DFT results

With HSE06, we obtain for Pd on La's site in hexagonal La2O3 [P-3m1] a distance from the Pd atom to its nearest neighbour, O (charge -1) of 2.00 Å, a displacement of the Pd atom from the lattice site (charge -1) of 1.15 Å, a distance from the Pd atom to its nearest neighbour, O (charge -3) of 2.05 Å and a displacement of the Pd atom from the lattice site (charge -3) of 1.22 Å.

With DD-RSH-CAM, we obtain for a Pd substitutional on Zr in tetragonal ZrO₂ a distance from the Pd atom to its nearest neighbour, O (charge +6) of 1.90 Å, a displacement of the Pd atom from the lattice site (charge +6) of 0.80 Å, a distance from the Pd atom to its nearest neighbour, O (charge +2) of 1.91 Å, a displacement of the Pd atom from the lattice site (charge +2) of 0.30 Å, a distance from the Pd atom to its nearest neighbour, O (charge 0) of 1.96 Å and a displacement of the Pd atom from the lattice site (charge 0) of 0.43 Å.